First-principles data

Formula  System  Method  Remark  log10 of the uptake rate ratio of Si3N4 to SiO2 at 150 °C  log10 of the uptake rate ratio of Si3N4 to SiO2 at 250 °C  log10 of the uptake rate ratio of Si3N4 to SiO2 at 350 °C
amorphous Si3N4 with 4.3 NH2 and 4.3 NH per nm² versus amorphous SiO2 with 4.1 OH per nm²  initial uptake of HfI4 with no inhibitor, precursor at 10 Pa  transition-state theory on rev-vdW-DF2//r²SCAN+rVV10 (no better than guessing on published processes)  this method missed its lab check on sticking probabilities; first steps on ideal surfaces, not a film's selectivity; one patch of a glass that a learned potential made; the reference surface relaxed to a lower form; the slab has a lower form; this approach missed its lab check on selectivity; uptake on Si3N4 may be too high  0.0  0.0  0.2